GGA-PBE predicts that wurtzite cadmium telluride (strained +1.5% in shear between [0001] and [1-100]) has a ΔE vs. the undeformed cell of 0.286 meV/atom and a shear component of the stress tensor of 0.170 GPa.

SevenNet-0 (machine-learned potential) gives In2GaAlO6 (No. 146) ((0001)-plane biaxial strain: +2.4%) a ΔE vs. the undeformed cell of 14.19 meV/atom and an avg. in-plane stress (+ = tension) of 8.280 GPa.

GGA-PBE gives Cu3In2AlO6 (No. 12) (+4.5% biaxial strain parallel to (010), zero out-of-plane strain) (remark: doubtful: it includes the strain energy of another functional's geometry) a ΔE vs. the undeformed cell of 12.91 meV/atom.

GGA-PBEsol predicts that TiO2 (P3221) (+1.6% uniaxial strain along [1-100], other dimensions held) has a ΔE vs. the undeformed cell of 1.279 meV/atom and a uniaxial normal stress (compression negative) of 1.608 GPa.

SevenNet-0+D3(BJ) (machine-learned potential) predicts that Hg4SeTe3 (P-43m) (-3.6% uniaxial strain along [111]) has a ΔE vs. the undeformed cell of -5.276 meV/atom and a uniaxial normal stress (compression negative) of -0.627 GPa.

PET-OMat-S (machine-learned potential) predicts that NiTeSe (No. 156) (under uniaxial strain of +1% in the [0001] direction) has a ΔE vs. the undeformed cell of 0.376 meV/atom and a uniaxial normal stress (compression negative) of 0.520 GPa.

LDA predicts that GeSiO4 (C2) (-3% biaxial strain in the (001) plane, other dimensions held) has a ΔE vs. the undeformed cell of 6.434 meV/atom and an avg. in-plane stress (+ = tension) of -2.579 GPa.

GFN1-xTB (tight binding) gives Ti3SiO8 (No. 12) ((001)-plane biaxial strain: -1%) a ΔE vs. the undeformed cell of 1.895 meV/atom and an avg. in-plane stress (+ = tension) of -3.414 GPa.

LDA predicts that a freestanding sheet of zinc indium sulfide (uniaxial Δa/a0 = +3%, with a the shortest lattice vector) has a ΔE vs. the undeformed cell of 3.714 meV/atom and a uniaxial stress as force per unit width (positive for tension) of 2.549 N/m.

PET-MAD-S 1.6 (machine-learned potential) gives β-pyrochlore CsW2O6 ((001)-plane biaxial strain: -4.5%) a ΔE vs. the undeformed cell of 49.58 meV/atom and an avg. in-plane stress (+ = tension) of -12.88 GPa.

MEAM (force field) predicts that MnFeCo (No. 107) (under uniaxial strain of -2% in the [100] direction) has a ΔE vs. the undeformed cell of 0.691 meV/atom and a uniaxial normal stress (compression negative) of -0.988 GPa.

PET-OMat-S (machine-learned potential) predicts that SnGe (P-6m2) (+1% biaxial strain in the (11-20) plane) has a ΔE vs. the undeformed cell of 1.759 meV/atom and an avg. in-plane stress (+ = tension) of 0.922 GPa.

GGA-PBE predicts that CuFe7C2 (P4/mmm) (-1% biaxial strain in the (001) plane) (remark: doubtful: it includes the strain energy of another functional's geometry) has a ΔE vs. the undeformed cell of 24.01 meV/atom.

CHGNet 0.3.0 (machine-learned potential) gives LuNi4Sn (No. 216) ((001)-plane biaxial strain: +1.5%) a ΔE vs. the undeformed cell of 1.827 meV/atom and an avg. in-plane stress (+ = tension) of 1.519 GPa.

GGA-PBE predicts that ordered Ge0.5625Si0.4375 (No. 156) ((10-10)-plane biaxial strain: +1%) has a ΔE vs. the undeformed cell of 2.068 meV/atom and an avg. in-plane stress (+ = tension) of 1.603 GPa.

GGA-PBE predicts that In2GaAlAs4 (Pm) (-3% biaxial strain in the (100) plane) has a ΔE vs. the undeformed cell of 20.08 meV/atom and an avg. in-plane stress (+ = tension) of -4.107 GPa.

PET-MAD-S 1.6 (machine-learned potential) gives SnSi5 (No. 12) ((100)-plane biaxial strain: -3%) a ΔE vs. the undeformed cell of 20.81 meV/atom and an avg. in-plane stress (+ = tension) of -5.046 GPa.

GGA-PBEsol gives Ba2ScNbO6 (No. 25) ((010)-plane biaxial strain: +1.2%) a ΔE vs. the undeformed cell of 3.192 meV/atom and an avg. in-plane stress (+ = tension) of 3.147 GPa.

MACE-MPA-0 (machine-learned potential) gives Cd3SeTe2 (I-4m2) (-1.6% biaxial strain in the (001) plane) a ΔE vs. the undeformed cell of 1.926 meV/atom and an avg. in-plane stress (+ = tension) of -0.568 GPa.

SevenNet-l3i5+D3(BJ) (machine-learned potential) predicts that SnGeSi2O8 (No. 35) (under uniaxial strain of -2% in the [100] direction) has a ΔE vs. the undeformed cell of 5.088 meV/atom and a uniaxial normal stress (compression negative) of -8.851 GPa.

PET-OMat-S (machine-learned potential) gives NbV2In (No. 40) ((001)-plane biaxial strain: -1.5%) a ΔE vs. the undeformed cell of 4.647 meV/atom and an avg. in-plane stress (+ = tension) of -3.018 GPa.

PET-OMat-S (machine-learned potential) gives Mn5FeGe2 (No. 38) (strained +1.5% in shear between [100] and [010]) a ΔE vs. the undeformed cell of 0.238 meV/atom and a shear component of the stress tensor of 0.436 GPa.

rVV10 predicts that ordered Sn0.5Ge0.5Te (No. 31) (-2.25% biaxial strain parallel to (010), zero out-of-plane strain) has a ΔE vs. the undeformed cell of 8.155 meV/atom and an avg. in-plane stress (+ = tension) of -1.833 GPa.

GFN1-xTB (tight binding) predicts that Ga2AlAs3 (No. 44) ((001)-plane biaxial strain: +0.8%) has a ΔE vs. the undeformed cell of 0.741 meV/atom and an avg. in-plane stress (+ = tension) of 0.627 GPa.

PET-OMat-S (machine-learned potential) gives MgCdZn2S4 (No. 38) ((010)-plane biaxial strain: +2.4%) a ΔE vs. the undeformed cell of 8.912 meV/atom and an avg. in-plane stress (+ = tension) of 2.615 GPa.

GGA-PBEsol gives ordered In0.5Ga0.5Sb (No. 8) ((100)-plane biaxial strain: +1.2%) a ΔE vs. the undeformed cell of 2.574 meV/atom and an avg. in-plane stress (+ = tension) of 1.130 GPa.

MACE-MPA-0 (machine-learned potential) gives Li2NbSe2 (P-4m2) (+2.4% biaxial strain in the (001) plane) (remark: doubtful: it relaxed to a cell whose proportions differ from the given one's by over 8%) a ΔE vs. the undeformed cell of 3.042 meV/atom and an avg. in-plane stress (+ = tension) of 0.944 GPa.

TPSS predicts that HgMg3S2Se2 (No. 156) ((11-20)-plane biaxial strain: -1%) has a ΔE vs. the undeformed cell of 1.135 meV/atom and an avg. in-plane stress (+ = tension) of -0.687 GPa.

GGA-PBEsol predicts that ordered AlSb0.25As0.75 (No. 215) ((001)-plane biaxial strain: +1.5%) has a ΔE vs. the undeformed cell of 3.224 meV/atom and an avg. in-plane stress (+ = tension) of 1.411 GPa.

GGA-PBEsol gives In5GaPAs5 (No. 156) ((0001)-plane biaxial strain: +0.75%) a ΔE vs. the undeformed cell of 1.097 meV/atom and an avg. in-plane stress (+ = tension) of 0.895 GPa.

PET-MAD-S 1.6 (machine-learned potential) predicts that TiVMo2N4 (No. 187) (strained +1.5% in shear between [11-20] and [0001]) has a ΔE vs. the undeformed cell of 1.204 meV/atom and a shear component of the stress tensor of 2.686 GPa.

MACE-MPA-0 (machine-learned potential) predicts that NaBa4Bi3O (I4/mcm) (+1% uniaxial strain along [001]) has a ΔE vs. the undeformed cell of 0.405 meV/atom and a uniaxial normal stress (compression negative) of 0.359 GPa.